At the r2SCAN with HSE06 band edges level, a vacancy on the O sublattice (VO) in MgSe2O5 (Pbcn, no. 60) (Wyckoff 8d, x = 0.19, y = 0.21, z = 0.16) (remark: further charges may be stable) shows an emission width at 300 K (electron capture at charge +1) of 0.59 eV.